α-cristobalite SiO2(101) with 4.9 single silanols per nm², N atom (in C7H12NZr; bonded to 2 C and Zr) of the adsorbed product of the step O-Zr(C5H5)(NMe2)2* → O-ZrH(C5H5)(NMe2)* + MeN=CH2 (earlier: ZrCp(NMe2)3 binds at O-H and loses NMe2 as HNMe2), coverage 0.61 per nm² by r2SCAN ΔSCF on r2SCAN+rVV10 geometries (remark: its lab check passed, but had no case like this; the product may have lower forms) → N 1s XPS binding energy referred to the vacuum level of the surface before adsorption and calibrated to a single measured peak 403.61 eV
β-Si₃N₄(0001) (6.0 OH/nm², 6.0 NH/nm²), surface N atom (bonded to 2 Si, and to F of the adsorbate; accepting an H bond from O; 1.4 Å below the adsorbate-free surface's top heavy atom) beside reacted F2 (split into HF (with H from the slab, with no bond to the surface) and F (on N)), coverage = 0.67/nm2 by PBEsol ΔSCF on r2SCAN+rVV10 geometries (remark: its lab check passed, but had no case like this; the surface is metastable, as it has a lower form; other products may be lower; less sure, as electrons probably drifted into a level that the hole pulls down) → N 1s XPS binding energy referred to the vacuum level of the surface before adsorption and calibrated to a single measured peak 405.28 eV, N 1s binding energy shift relative to the substrate peak 2.37 eV
hydroxylated monoclinic HfO2(-111), with 2.3 terminal OH and 2.3 bridging OH per nm², N atom (in C8H25N4Sn; bonded to 2 C and Sn) of reacted Sn(NMe2)4 (turned into C8H25N4Sn (with H from the slab, on Hf and O)), coverage 0.76 per nm² by r2SCAN ΔSCF on r2SCAN+rVV10 geometries (remark: its lab check passed, but had no case like this; other products may be lower) → N 1s XPS binding energy referred to the vacuum level of the surface before adsorption and calibrated to a single measured peak 403.13 eV